DFT results

| compound | method | remark | result |
|---|---|---|---|
| junction between K0.5Ag0.5SbO3 and SrSn0.75Ge0.25O3, coherently strained to (001)-oriented BaGeO3 | a dielectric-dependent hybrid + spin-orbit coupling | - | valence band lineup (first layer measured from the second layer) 0.881 eV; computed band gap E_g of the first layer 1.153 eV; computed band gap E_g of the second layer 4.108 eV |
| tetragonal SnO2(110) grown on tetragonal Ca4Sb2O(001) | r2SCAN+rVV10 | - | work of separation (WoS) 1.18 J/m^2; shortest distance across the interface 2.22 Å; interface dipole (ID) 1.45 eV |
| Fd-3m Ca2Nb2O7(110) on Pca21 ZrO2(110) | r2SCAN+rVV10 | - | work of separation (WoS) 1.68 J/m^2; shortest distance across the interface 1.87 Å; interface dipole (ID) 0.03 eV |
| film of cubic FeCo(110) on cubic MgAl2O4(110) | r2SCAN+rVV10 with HSE06 band edges | this method failed a lab check: a barrier's change between two metals on one substrate | n-type Schottky barrier 3.25 eV; p-type Schottky barrier 4.02 eV |
| cubic PrH2(110) grown on hexagonal CaP(10-10) | r2SCAN+rVV10 | - | shortest distance across the interface 2.44 Å; interface dipole (ID) -0.50 eV |
| NaCl-type HoAs(100) grown on cubic GaAs(100) | r2SCAN+rVV10 | this method failed a lab check: work of separation | work of separation (WoS) 1.22 J/m^2 |
| amorphous Ti0.7Sn0.3O2 on 4H-SiC | r2SCAN with hybrid band edges | a learned potential made the glass; this method failed a lab check: barrier for electrons | electron tunneling barrier -0.214 eV |
| AgMg(110) deposited on ScN(001) | r2SCAN+rVV10 with HSE06 band edges | - | n-type Schottky barrier -0.37 eV |